1. hydroxylated α-cristobalite SiO2(101) (single silanols, 4.9 OH/nm²), C atom (in C4H10AlO4; bonded to H, O and 2 C) of the adsorbed product of the step O-AlMe(OiPr)* + O3 → O-Al(OiPr)(OOOMe)* (earlier: AlMe2(OiPr) monomer binds at O-H and loses Me as CH4), adsorbate coverage of 0.61 per nm²: PBEsol ΔSCF on r2SCAN+rVV10 geometries (remark: not checked against measurements; the product may have lower forms) core-level C 1s binding-energy shift (relative to C bonded to H, O and 2 C in gaseous AlMe2(OiPr)) 0.03 eV